DFT results

rev-vdW-DF2 predicts that monoclinic Ag2SnHfO4 in Cm, #8 has a mean distance between the silver site and the 4 closest atoms of 2.574 Å.
GGA-PBEsol predicts that monoclinic Ag2BeSiO4 in Pc, #7 has a mean distance between the silver site and the 4 closest atoms of 2.385 Å.